First-principles data

PBEsol predicts that a triangular Ru island of 15 atoms on the (0001) surface of Ru in P63/mmc (one monolayer in height, in registry with no stacking fault, not reconstructed, 6×6 periodic cell, perimeter of type B steps (triangular microfacets)) has an energy released on atomic relaxation of 2.24 eV, a mean intra-island bond length of 2.608 Å and an average elevation Δz above the pristine terrace of 2.03 Å.